When Ti<sub>3</sub>Co<sub>2</sub>NiGe<sub>3</sub> (#38) is calculated with vdW-DF-cx (remark: doubtful: it includes the strain energy of another functional's geometry), the formation enthalpy is -0.6 eV atom⁻¹.

We ran PBE on a slab cut parallel to the (001) plane of ordered Hf<sub>0.5</sub>Zr<sub>0.5</sub>O<sub>2</sub> (t<sub>film</sub> ≈ 7 Å, surface ∥ parent {100}_tet) and found that its EA is 2.1 eV.

We ran PBEsol on Cd2HgZnS4 (P3m1) and found that its Voigt–Reuss–Hill shear modulus is 18.85 GPa, its modulus of elasticity (Hill average) is 51.46 GPa, its elastic modulus C<sub>11</sub> is 86.20 GPa and its elastic modulus C<sub>12</sub> is 51.27 GPa.

When substitutional mercury on the aluminum site (Hg<sub>Al</sub>) (site 1 of 4) in InAl<sub>2</sub>N<sub>3</sub> (#156) (substituted fraction x = 1/12) is calculated with PBE+D3(BJ) (remark: doubtful: a missing or small moment may come from starting with too little spin, or none), the total spin magnetic moment of the cell is 0.000 Bohr magnetons and the maximum site-projected spin moment is 0.000 Bohr magnetons.

When ordered Pt<sub>3</sub>Ge<sub>0.5</sub>Sn<sub>0.5</sub> (#123) is calculated with PET-OMat-S (machine-learned potential), the volume is 16 Å3/atom.

When a neutral platinum monovacancy (V<sub>Pt</sub>) in vacancy-ordered double perovskite rubidium hexabromoplatinate(IV) (periodic cell with 36 atoms) is calculated with PBE, the total spin magnetic moment of the cell is 4.003 Bohr magnetons and the maximum site-projected spin moment is 0.403 Bohr magnetons.

We ran HSE06 on a neutral vanadium-on-titanium antisite in TiVO<sub>4</sub> (#65) (periodic cell with 24 atoms) and found that its total spin magnetic moment of the cell is 5 Bohr magnetons and its maximum site-projected spin moment is 0.817 Bohr magnetons.

We ran PBEsol on magnesium germanium nitride (#160) (remark: doubtful: the gap is so narrow that the bands may be inverted) and found that its m<sub>e</sub>* is 0.10 m_e.

We ran LDA on a slab cut parallel to the (001) plane of nickel monosilicide (t ≈ 9 Å, outermost Ni atoms replaced with Fe) and found that its magnetic moment is 0.0 Bohr magnetons per atom.

We ran SevenNet-l3i5 (machine-learned potential) on In5PAs4 (R3m) and found that its Voigt–Reuss–Hill shear modulus is 23.29 GPa, its modulus of elasticity (Hill average) is 60.44 GPa, its elastic modulus C<sub>11</sub> is 83.19 GPa, its elastic modulus C<sub>12</sub> is 34.54 GPa, its elastic modulus C<sub>13</sub> is 30.89 GPa and its elastic modulus C<sub>33</sub> is 88.94 GPa.

We ran PBE on hexagonal zinc(II) selenide(10-10) (10.5 Å thick) and found that its calculated energy gap is 1.7 eV. As measured, bulk ZnSe (wurtzite, P63mc) has a band gap of 2.8 eV (300 K, direct).

We ran PBEsol on substitutional lead on the indium site (Pb<sub>In</sub>) in a sheet of ordered In<sub>0.5</sub>Ga<sub>0.5</sub>Se (substituted fraction x = 1/9) (remark: doubtful) and found that its total spin magnetic moment of the cell is 0.500 Bohr magnetons and its maximum site-projected spin moment is 0.074 Bohr magnetons.